Computed values

ωB97X-D3(BJ) run on oxidative addition reaction Mo(CH₂CHCHCH₂)₂ + SiH₄ → MoH(CH₂CHCHCH₂)₂(SiH₃) in the gas phase (remark: the bond is only partly broken in the product) finished: product Si-H distance for the bond that was broken = 1.88 angstrom, Si-H Mayer BO (cleaved bond, product) = 0.24, Mo-Si distance in the product (new bond) = 2.48 angstrom, Mayer bond order (MBO) of the newly formed Mo–Si bond in the product = 0.84, Mo-H distance in the product (new bond) = 1.70 angstrom, Mayer bond order (MBO) of the newly formed Mo–H bond in the product = 0.66
ωB97X-D3(BJ) run on the gas-phase oxidative addition RhCl(PF3) + SiHCl3 → RhH(SiCl3)Cl(PF3) finished: product Si-H distance for the bond that was broken = 2.56 angstrom, Si-H Mayer BO (cleaved bond, product) = 0.06, Rh-Si distance in the product (new bond) = 2.23 angstrom, Mayer bond order (MBO) of the newly formed Rh–Si bond in the product = 1.11, Rh-H distance in the product (new bond) = 1.51 angstrom, Mayer bond order (MBO) of the newly formed Rh–H bond in the product = 0.91
B3LYP-D4/C-PCM run on first transition state in the aqueous cleavage of the Si-H bond of Si(OH)3-H by OH⁻ with N(CH3)4⁺, 3 further explicit waters, etchant at 1 mol/L, its parts already together, associative path; at this point: Si-O forms finished: length of the Si–H bond to the leaving group = 1.470 angstrom, modulus of the imaginary frequency ωi = 161 1/cm, r(Si–O, forming) = 2.411 angstrom, angle θ between the incipient bond and the bond to the leaving group (LG) = 78 °
ωB97X-D3(BJ) run on an intermediate of the gas-phase oxidative addition RuCl2(CO)2 + SiH2Cl2 → RuH(SiHCl2)Cl2(CO)2, singlet, with both the old and the new bonds finished: Si–H distance (bond broken in the reaction) = 1.65 angstrom, Mayer bond order of the Si–H bond broken in the reaction = 0.54, Ru–Si distance (bond formed in the reaction) = 2.39 angstrom, Mayer bond order (MBO) of the Ru–Si bond created during the reaction = 0.49, Ru–H distance (bond formed in the reaction) = 1.70 angstrom, Mayer bond order (MBO) of the Ru–H bond created during the reaction = 0.39
ωB97X-D3(BJ) run on the gas-phase ligand exchange SiHF3 + BH3 → SiH2F2 + BH2F finished: d(Si–H) of the new bond in the first product = 1.47 angstrom, Mayer bond index for the Si-H bond formed in the first product = 0.95, q_Si (Hirshfeld, product 1) = 0.53 e, length of the newly formed B–F bond in the second product = 1.32 angstrom, B-F Mayer BO (bond formed, product 2) = 1.21, net charge on B in the second product from Hirshfeld population analysis = 0.26 e
ωB97X-D3(BJ) run on product complex of the gas-phase ligand exchange SiH3N(CH3)2 + Ga(CH3)3 → SiH2(CH3)(N(CH3)2) + GaH(CH3)2, singlet state finished: Si–H distance (bond broken in the reaction) = 2.98 angstrom, Mayer bond order of the Si–H bond broken in the reaction = 0.03, Ga–C distance (bond broken in the reaction) = 3.58 angstrom, Mayer bond order of the Ga–C bond broken in the reaction = 0.00, Si–C distance (bond formed in the reaction) = 1.85 angstrom, Mayer bond order (MBO) of the Si–C bond created during the reaction = 1.15
B3LYP-D4/C-PCM run on second intermediate in the aqueous cleavage of the Si-H bond of Si(SiH3)(OH)2-H (a cluster model of silicon) by NH2O⁻, 3 further explicit waters, etchant at 1 mol/L, associative path; at this point: with the bond broken and a new group on the center finished: length of the Si–H bond to the leaving group = 3.497 angstrom
ωB97X-D3(BJ) run on SiH(N(CH₃)₂)3(g) + Si₂H₆(g) → SiH₂(N(CH₃)₂)2(g) + CH₃N(CH₃)SiH₂SiH₃(g) finished: d(Si–H) of the new bond in the first product = 1.49 angstrom, Mayer bond index for the Si-H bond formed in the first product = 0.94, q_Si (Hirshfeld, product 1) = 0.38 e, length of the newly formed Si–N bond in the second product = 1.72 angstrom, Si-N Mayer BO (bond formed, product 2) = 1.12, reaction-site Si charge in product 2 (Hirshfeld partitioning) = 0.26 e
B3LYP-D4/C-PCM run on second intermediate in the aqueous cleavage of the Si-H bond of SiH3-H by water (helped by NH3), 3 further explicit waters, etchant at 1 mol/L, associative path; at this point: with the bond broken and a new group on the center finished: length of the Si–H bond to the leaving group = 3.437 angstrom, Si–O bond distance (new bond) = 1.648 angstrom, angle subtended at the central atom by the added group and the leaving group = 37 °
ωB97X-D3(BJ) run on transition state for the gas-phase abstraction reaction SiH(CH₃)₃ + CH₃ → Si(CH₃)₃ + CH₄, on the doublet surface finished: Si···H separation in the bond undergoing cleavage = 1.63 angstrom, Mayer bond order for the Si-H bond being cleaved = 0.69, length of the developing carbon–hydrogen bond = 1.55 angstrom, Mayer bond order of the forming C-H bond = 0.32
B3LYP-D4/C-PCM run on second transition state in the aqueous cleavage of the Si-H bond of SiH(SiH3)F-H (a cluster model of silicon) by water, 3 further explicit waters, in pure water, associative path; at this point: Si-H breaks and H transfer finished: length of the Si–H bond to the leaving group = 1.767 angstrom, modulus of the imaginary frequency ωi = 930 1/cm
B3LYP-D4/C-PCM run on first transition state in the aqueous cleavage of the Si-H bond of Si(SiH3)2(OH)-H (a cluster model of silicon) by water (helped by NH3), 3 further explicit waters, etchant at 1 mol/L, associative path; at this point: Si-O forms and H transfer finished: length of the Si–H bond to the leaving group = 1.477 angstrom, modulus of the imaginary frequency ωi = 905 1/cm, r(Si–O, forming) = 2.354 angstrom, angle θ between the incipient bond and the bond to the leaving group (LG) = 76 °
B3LYP-D4/C-PCM run on third transition state in the aqueous cleavage of the Si-H bond of SiH(NH2)2-H (a cluster model of hydrogen-rich nitride or polysilazane) by HF2⁻, 3 further explicit waters, etchant at 1 mol/L, associative path; at this point: Si-H breaks finished: length of the Si–H bond to the leaving group = 2.694 angstrom, modulus of the imaginary frequency ωi = 262 1/cm
B3LYP-D4/C-PCM run on the first transition state in the aqueous oxidation of the Si-H bond of SiH2(CH3)-H (a cluster model of hydrogen-rich SiC or SiCO) by HO2⁻, 3 further explicit waters, etchant at 1 mol/L, multistep oxidation; at this point: Si-O forms finished: length of the Si–H bond to the leaving group = 1.523 angstrom, modulus of the imaginary frequency ωi = 75 1/cm, r(Si–O, forming) = 2.350 angstrom, angle θ between the incipient bond and the bond to the leaving group (LG) = 175 °